Computed values

Calculations on FrLuTe$_2$ (P6$_3$/mmc) with PBEsol yield a static relative permittivity of 13.8.
Calculations on Sc$_2$TiS$_4$ (Cmmm) (in the Sc$_2$HfS$_4$ lattice) with PBEsol yield a DOS within ~0.2 eV of E$_F$ of 0.616 states/eV per atom, a DOS spin polarization near E$_F$ of 25.04 % and a highest spin moment of any atom of 0.368 μB.
Calculations on RbAlBr$_6$ (P1) with HSE06 (remark: doubtful) yield a hole effective mass (harmonic mean over directions) of 4.580 m_e.
With PBEsol, we obtain for La3O4Cl (P4/mmm) a ΔH$_f$ of -3.32 eV atom⁻¹.